Ni2GeO4 (Fd-3m) by a learned potential, on slabs that it relaxed and DFT didn't -> Wulff-averaged surface energy from slabs optimized by a machine learning interatomic potential without DFT relaxation 1.97 J m-2, area fraction of the dominant facet family in the Wulff shape (MLIP-relaxed slabs, no DFT relaxation) 39 %, flatness of the Wulff polyhedron based on surface slabs relaxed only with a machine-learned force field 1, elongation of the equilibrium crystal shape from slabs relaxed with a machine-learned potential rather than DFT 1, ECS sphericity from MLFF-relaxed slabs without DFT relaxation 0.96
tetragonal Rb2MgSnSe2S2 (No. 113) by a learned potential, on slabs that it relaxed and DFT didn't -> Wulff-averaged surface energy from slabs optimized by a machine learning interatomic potential without DFT relaxation 0.35 J m-2, area fraction of the dominant facet family in the Wulff shape (MLIP-relaxed slabs, no DFT relaxation) 54 %, flatness of the Wulff polyhedron based on surface slabs relaxed only with a machine-learned force field 1, elongation of the equilibrium crystal shape from slabs relaxed with a machine-learned potential rather than DFT 2.13, ECS sphericity from MLFF-relaxed slabs without DFT relaxation 0.86
monoclinic NaPd3AsP5 (No. 15) by a learned potential, on slabs that it relaxed and DFT didn't -> Wulff-averaged surface energy from slabs optimized by a machine learning interatomic potential without DFT relaxation 1.01 J m-2, area fraction of the dominant facet family in the Wulff shape (MLIP-relaxed slabs, no DFT relaxation) 50 %, flatness of the Wulff polyhedron based on surface slabs relaxed only with a machine-learned force field 2.17, elongation of the equilibrium crystal shape from slabs relaxed with a machine-learned potential rather than DFT 1.03, ECS sphericity from MLFF-relaxed slabs without DFT relaxation 0.82
monoclinic Se2S (No. 5) by a learned potential, on slabs that it relaxed and DFT didn't -> Wulff-averaged surface energy from slabs optimized by a machine learning interatomic potential without DFT relaxation 0.23 J m-2, area fraction of the dominant facet family in the Wulff shape (MLIP-relaxed slabs, no DFT relaxation) 30 %, flatness of the Wulff polyhedron based on surface slabs relaxed only with a machine-learned force field 1.05, elongation of the equilibrium crystal shape from slabs relaxed with a machine-learned potential rather than DFT 1.54, ECS sphericity from MLFF-relaxed slabs without DFT relaxation 0.91
stannite Cu2ZnSiTe4 by a learned potential, on slabs that it relaxed and DFT didn't -> Wulff-averaged surface energy from slabs optimized by a machine learning interatomic potential without DFT relaxation 0.54 J m-2, area fraction of the dominant facet family in the Wulff shape (MLIP-relaxed slabs, no DFT relaxation) 34 %, flatness of the Wulff polyhedron based on surface slabs relaxed only with a machine-learned force field 1.2, elongation of the equilibrium crystal shape from slabs relaxed with a machine-learned potential rather than DFT 1, ECS sphericity from MLFF-relaxed slabs without DFT relaxation 0.95
tetragonal neodymium zinc chloride (Nd3Zn2Cl2) (No. 139) by a learned potential, on slabs that it relaxed and DFT didn't -> Wulff-averaged surface energy from slabs optimized by a machine learning interatomic potential without DFT relaxation 0.56 J m-2, area fraction of the dominant facet family in the Wulff shape (MLIP-relaxed slabs, no DFT relaxation) 60 %, flatness of the Wulff polyhedron based on surface slabs relaxed only with a machine-learned force field 3.18, elongation of the equilibrium crystal shape from slabs relaxed with a machine-learned potential rather than DFT 1, ECS sphericity from MLFF-relaxed slabs without DFT relaxation 0.75
trigonal strontium bismuth oxide (Sr3Bi4O9) (No. 143) by a learned potential, on slabs that it relaxed and DFT didn't -> Wulff-averaged surface energy from slabs optimized by a machine learning interatomic potential without DFT relaxation 0.38 J m-2, area fraction of the dominant facet family in the Wulff shape (MLIP-relaxed slabs, no DFT relaxation) 72 %, flatness of the Wulff polyhedron based on surface slabs relaxed only with a machine-learned force field 1, elongation of the equilibrium crystal shape from slabs relaxed with a machine-learned potential rather than DFT 1.84, ECS sphericity from MLFF-relaxed slabs without DFT relaxation 0.87
monoclinic copper indium selenide (No. 15) by a learned potential, on slabs that it relaxed and DFT didn't -> Wulff-averaged surface energy from slabs optimized by a machine learning interatomic potential without DFT relaxation 0.31 J m-2, area fraction of the dominant facet family in the Wulff shape (MLIP-relaxed slabs, no DFT relaxation) 55 %, flatness of the Wulff polyhedron based on surface slabs relaxed only with a machine-learned force field 2.51, elongation of the equilibrium crystal shape from slabs relaxed with a machine-learned potential rather than DFT 1.03, ECS sphericity from MLFF-relaxed slabs without DFT relaxation 0.78
cubic Cu6Sn4Si6P12S (No. 217) by a learned potential, on slabs that it relaxed and DFT didn't -> Wulff-averaged surface energy from slabs optimized by a machine learning interatomic potential without DFT relaxation 1.08 J m-2, area fraction of the dominant facet family in the Wulff shape (MLIP-relaxed slabs, no DFT relaxation) 40 %, flatness of the Wulff polyhedron based on surface slabs relaxed only with a machine-learned force field 1, elongation of the equilibrium crystal shape from slabs relaxed with a machine-learned potential rather than DFT 1, ECS sphericity from MLFF-relaxed slabs without DFT relaxation 0.97
cubic intermetallic Ta3Ir (No. 223) by a learned potential, on slabs that it relaxed and DFT didn't -> Wulff-averaged surface energy from slabs optimized by a machine learning interatomic potential without DFT relaxation 3.44 J m-2, area fraction of the dominant facet family in the Wulff shape (MLIP-relaxed slabs, no DFT relaxation) 37 %, flatness of the Wulff polyhedron based on surface slabs relaxed only with a machine-learned force field 1, elongation of the equilibrium crystal shape from slabs relaxed with a machine-learned potential rather than DFT 1, ECS sphericity from MLFF-relaxed slabs without DFT relaxation 0.99
Co2Zn2N (P4/mmm), face: (0 0 1) by a learned potential, on slabs that it relaxed and DFT didn't -> Wulff-averaged surface energy from slabs optimized by a machine learning interatomic potential without DFT relaxation 1.05 J m-2, area fraction of the dominant facet family in the Wulff shape (MLIP-relaxed slabs, no DFT relaxation) 23 %, flatness of the Wulff polyhedron based on surface slabs relaxed only with a machine-learned force field 1.31, elongation of the equilibrium crystal shape from slabs relaxed with a machine-learned potential rather than DFT 1, ECS sphericity from MLFF-relaxed slabs without DFT relaxation 0.95, proportion of the equilibrium habit covered by {001} faces, based on MLP-relaxed slabs without DFT re-relaxation 23 %
orthorhombic copper metagermanate by a learned potential, on slabs that it relaxed and DFT didn't -> Wulff-averaged surface energy from slabs optimized by a machine learning interatomic potential without DFT relaxation 0.57 J m-2, area fraction of the dominant facet family in the Wulff shape (MLIP-relaxed slabs, no DFT relaxation) 52 %, flatness of the Wulff polyhedron based on surface slabs relaxed only with a machine-learned force field 2.58, elongation of the equilibrium crystal shape from slabs relaxed with a machine-learned potential rather than DFT 1.89, ECS sphericity from MLFF-relaxed slabs without DFT relaxation 0.68
La5Ni3Ga2Si3BrF (R3m) by a learned potential, on slabs that it relaxed and DFT didn't -> Wulff-averaged surface energy from slabs optimized by a machine learning interatomic potential without DFT relaxation 0.57 J m-2, area fraction of the dominant facet family in the Wulff shape (MLIP-relaxed slabs, no DFT relaxation) 69 %, flatness of the Wulff polyhedron based on surface slabs relaxed only with a machine-learned force field 4.24, elongation of the equilibrium crystal shape from slabs relaxed with a machine-learned potential rather than DFT 1, ECS sphericity from MLFF-relaxed slabs without DFT relaxation 0.65
tetragonal HfGeTe (No. 129) by a learned potential, on slabs that it relaxed and DFT didn't -> Wulff-averaged surface energy from slabs optimized by a machine learning interatomic potential without DFT relaxation 0.53 J m-2, area fraction of the dominant facet family in the Wulff shape (MLIP-relaxed slabs, no DFT relaxation) 70 %, flatness of the Wulff polyhedron based on surface slabs relaxed only with a machine-learned force field 5.4, elongation of the equilibrium crystal shape from slabs relaxed with a machine-learned potential rather than DFT 1, ECS sphericity from MLFF-relaxed slabs without DFT relaxation 0.61
hexagonal Ti14Ge3N12 (No. 187) by a learned potential, on slabs that it relaxed and DFT didn't -> Wulff-averaged surface energy from slabs optimized by a machine learning interatomic potential without DFT relaxation 1.98 J m-2, area fraction of the dominant facet family in the Wulff shape (MLIP-relaxed slabs, no DFT relaxation) 41 %, flatness of the Wulff polyhedron based on surface slabs relaxed only with a machine-learned force field 1.8, elongation of the equilibrium crystal shape from slabs relaxed with a machine-learned potential rather than DFT 1, ECS sphericity from MLFF-relaxed slabs without DFT relaxation 0.88
tetragonal potassium tetrasilicate (No. 82) by a learned potential, on slabs that it relaxed and DFT didn't -> Wulff-averaged surface energy from slabs optimized by a machine learning interatomic potential without DFT relaxation 0.49 J m-2, area fraction of the dominant facet family in the Wulff shape (MLIP-relaxed slabs, no DFT relaxation) 86 %, flatness of the Wulff polyhedron based on surface slabs relaxed only with a machine-learned force field 1, elongation of the equilibrium crystal shape from slabs relaxed with a machine-learned potential rather than DFT 3.8, ECS sphericity from MLFF-relaxed slabs without DFT relaxation 0.71
Cu3Au-type TiPt3 by a learned potential, on slabs that it relaxed and DFT didn't -> Wulff-averaged surface energy from slabs optimized by a machine learning interatomic potential without DFT relaxation 2.53 J m-2, area fraction of the dominant facet family in the Wulff shape (MLIP-relaxed slabs, no DFT relaxation) 72 %, flatness of the Wulff polyhedron based on surface slabs relaxed only with a machine-learned force field 1, elongation of the equilibrium crystal shape from slabs relaxed with a machine-learned potential rather than DFT 1, ECS sphericity from MLFF-relaxed slabs without DFT relaxation 0.92
tetragonal Na3Ba4SiO (No. 140), face: (0 0 1) by a learned potential, on slabs that it relaxed and DFT didn't -> Wulff-averaged surface energy from slabs optimized by a machine learning interatomic potential without DFT relaxation 0.25 J m-2, area fraction of the dominant facet family in the Wulff shape (MLIP-relaxed slabs, no DFT relaxation) 56 %, flatness of the Wulff polyhedron based on surface slabs relaxed only with a machine-learned force field 1.23, elongation of the equilibrium crystal shape from slabs relaxed with a machine-learned potential rather than DFT 1, ECS sphericity from MLFF-relaxed slabs without DFT relaxation 0.92, proportion of the equilibrium habit covered by {001} faces, based on MLP-relaxed slabs without DFT re-relaxation 22 %
hexagonal cesium cobalt germanide (CsCo6Ge8) (No. 191) by a learned potential, on slabs that it relaxed and DFT didn't -> Wulff-averaged surface energy from slabs optimized by a machine learning interatomic potential without DFT relaxation 0.77 J m-2, area fraction of the dominant facet family in the Wulff shape (MLIP-relaxed slabs, no DFT relaxation) 56 %, flatness of the Wulff polyhedron based on surface slabs relaxed only with a machine-learned force field 2.72, elongation of the equilibrium crystal shape from slabs relaxed with a machine-learned potential rather than DFT 1, ECS sphericity from MLFF-relaxed slabs without DFT relaxation 0.79
tetragonal aluminum tin sulfide (Al2SnS4) (No. 96) by a learned potential, on slabs that it relaxed and DFT didn't -> Wulff-averaged surface energy from slabs optimized by a machine learning interatomic potential without DFT relaxation 0.37 J m-2, area fraction of the dominant facet family in the Wulff shape (MLIP-relaxed slabs, no DFT relaxation) 36 %, flatness of the Wulff polyhedron based on surface slabs relaxed only with a machine-learned force field 1, elongation of the equilibrium crystal shape from slabs relaxed with a machine-learned potential rather than DFT 3.1, ECS sphericity from MLFF-relaxed slabs without DFT relaxation 0.82
hexagonal Zr3SiC2 (No. 194) by a learned potential, on slabs that it relaxed and DFT didn't -> Wulff-averaged surface energy from slabs optimized by a machine learning interatomic potential without DFT relaxation 2.45 J m-2, area fraction of the dominant facet family in the Wulff shape (MLIP-relaxed slabs, no DFT relaxation) 47 %, flatness of the Wulff polyhedron based on surface slabs relaxed only with a machine-learned force field 1, elongation of the equilibrium crystal shape from slabs relaxed with a machine-learned potential rather than DFT 1.16, ECS sphericity from MLFF-relaxed slabs without DFT relaxation 0.94
spinel GaV2O4 (Fd-3m) by a learned potential, on slabs that it relaxed and DFT didn't -> Wulff-averaged surface energy from slabs optimized by a machine learning interatomic potential without DFT relaxation 1.48 J m-2, area fraction of the dominant facet family in the Wulff shape (MLIP-relaxed slabs, no DFT relaxation) 71 %, flatness of the Wulff polyhedron based on surface slabs relaxed only with a machine-learned force field 1, elongation of the equilibrium crystal shape from slabs relaxed with a machine-learned potential rather than DFT 1, ECS sphericity from MLFF-relaxed slabs without DFT relaxation 0.89
orthorhombic lanthanum niobium oxide (LaNb2O6) (No. 51) by a learned potential, on slabs that it relaxed and DFT didn't -> Wulff-averaged surface energy from slabs optimized by a machine learning interatomic potential without DFT relaxation 1.28 J m-2, area fraction of the dominant facet family in the Wulff shape (MLIP-relaxed slabs, no DFT relaxation) 21 %, flatness of the Wulff polyhedron based on surface slabs relaxed only with a machine-learned force field 1.01, elongation of the equilibrium crystal shape from slabs relaxed with a machine-learned potential rather than DFT 1.02, ECS sphericity from MLFF-relaxed slabs without DFT relaxation 0.95
trigonal SnGe6As (No. 164) by a learned potential, on slabs that it relaxed and DFT didn't -> Wulff-averaged surface energy from slabs optimized by a machine learning interatomic potential without DFT relaxation 0.59 J m-2, area fraction of the dominant facet family in the Wulff shape (MLIP-relaxed slabs, no DFT relaxation) 62 %, flatness of the Wulff polyhedron based on surface slabs relaxed only with a machine-learned force field 3.18, elongation of the equilibrium crystal shape from slabs relaxed with a machine-learned potential rather than DFT 1, ECS sphericity from MLFF-relaxed slabs without DFT relaxation 0.74
CsIr3O6 (P63/m) by a learned potential, on slabs that it relaxed and DFT didn't -> Wulff-averaged surface energy from slabs optimized by a machine learning interatomic potential without DFT relaxation 0.71 J m-2, area fraction of the dominant facet family in the Wulff shape (MLIP-relaxed slabs, no DFT relaxation) 56 %, flatness of the Wulff polyhedron based on surface slabs relaxed only with a machine-learned force field 2.95, elongation of the equilibrium crystal shape from slabs relaxed with a machine-learned potential rather than DFT 1, ECS sphericity from MLFF-relaxed slabs without DFT relaxation 0.77
monoclinic barium ruthenium oxide (Ba3Ru8O24) (No. 10) by a learned potential, on slabs that it relaxed and DFT didn't -> Wulff-averaged surface energy from slabs optimized by a machine learning interatomic potential without DFT relaxation 0.49 J m-2, area fraction of the dominant facet family in the Wulff shape (MLIP-relaxed slabs, no DFT relaxation) 18 %, flatness of the Wulff polyhedron based on surface slabs relaxed only with a machine-learned force field 1.17, elongation of the equilibrium crystal shape from slabs relaxed with a machine-learned potential rather than DFT 1.14, ECS sphericity from MLFF-relaxed slabs without DFT relaxation 0.94
rhombohedral cesium vanadium tin antimonide (Cs2V3Sn2Sb3) (No. 166) by a learned potential, on slabs that it relaxed and DFT didn't -> Wulff-averaged surface energy from slabs optimized by a machine learning interatomic potential without DFT relaxation 0.31 J m-2, area fraction of the dominant facet family in the Wulff shape (MLIP-relaxed slabs, no DFT relaxation) 70 %, flatness of the Wulff polyhedron based on surface slabs relaxed only with a machine-learned force field 4.43, elongation of the equilibrium crystal shape from slabs relaxed with a machine-learned potential rather than DFT 1, ECS sphericity from MLFF-relaxed slabs without DFT relaxation 0.64
monoclinic gallium titanium oxide (Ga2Ti4O9) (No. 15) by a learned potential, on slabs that it relaxed and DFT didn't -> Wulff-averaged surface energy from slabs optimized by a machine learning interatomic potential without DFT relaxation 1.03 J m-2, area fraction of the dominant facet family in the Wulff shape (MLIP-relaxed slabs, no DFT relaxation) 37 %, flatness of the Wulff polyhedron based on surface slabs relaxed only with a machine-learned force field 1.63, elongation of the equilibrium crystal shape from slabs relaxed with a machine-learned potential rather than DFT 1.01, ECS sphericity from MLFF-relaxed slabs without DFT relaxation 0.90
trigonal potassium scandium zirconium nitride (KSc3Zr2N6) (No. 164), face: (0 1 4) by a learned potential, on slabs that it relaxed and DFT didn't -> Wulff-averaged surface energy from slabs optimized by a machine learning interatomic potential without DFT relaxation 1.27 J m-2, area fraction of the dominant facet family in the Wulff shape (MLIP-relaxed slabs, no DFT relaxation) 71 %, flatness of the Wulff polyhedron based on surface slabs relaxed only with a machine-learned force field 1.63, elongation of the equilibrium crystal shape from slabs relaxed with a machine-learned potential rather than DFT 1, ECS sphericity from MLFF-relaxed slabs without DFT relaxation 0.81, proportion of the equilibrium habit covered by {014} faces, based on MLP-relaxed slabs without DFT re-relaxation 71 %
tetragonal Zn2SnSiP4 (No. 82) by a learned potential, on slabs that it relaxed and DFT didn't -> Wulff-averaged surface energy from slabs optimized by a machine learning interatomic potential without DFT relaxation 1.09 J m-2, area fraction of the dominant facet family in the Wulff shape (MLIP-relaxed slabs, no DFT relaxation) 43 %, flatness of the Wulff polyhedron based on surface slabs relaxed only with a machine-learned force field 1, elongation of the equilibrium crystal shape from slabs relaxed with a machine-learned potential rather than DFT 1.05, ECS sphericity from MLFF-relaxed slabs without DFT relaxation 0.95
Ti2WZn (Fm-3m), face: (1 0 0) by a learned potential, on slabs that it relaxed and DFT didn't -> Wulff-averaged surface energy from slabs optimized by a machine learning interatomic potential without DFT relaxation 2.58 J m-2, area fraction of the dominant facet family in the Wulff shape (MLIP-relaxed slabs, no DFT relaxation) 39 %, flatness of the Wulff polyhedron based on surface slabs relaxed only with a machine-learned force field 1, elongation of the equilibrium crystal shape from slabs relaxed with a machine-learned potential rather than DFT 1, ECS sphericity from MLFF-relaxed slabs without DFT relaxation 0.98, proportion of the equilibrium habit covered by {100} faces, based on MLP-relaxed slabs without DFT re-relaxation 7 %
tetragonal tantalum tungsten antimonide (Ta5WSb2) (No. 123), face: (0 0 1) by a learned potential, on slabs that it relaxed and DFT didn't -> Wulff-averaged surface energy from slabs optimized by a machine learning interatomic potential without DFT relaxation 1.58 J m-2, area fraction of the dominant facet family in the Wulff shape (MLIP-relaxed slabs, no DFT relaxation) 49 %, flatness of the Wulff polyhedron based on surface slabs relaxed only with a machine-learned force field 1.42, elongation of the equilibrium crystal shape from slabs relaxed with a machine-learned potential rather than DFT 1, ECS sphericity from MLFF-relaxed slabs without DFT relaxation 0.85, proportion of the equilibrium habit covered by {001} faces, based on MLP-relaxed slabs without DFT re-relaxation 37 %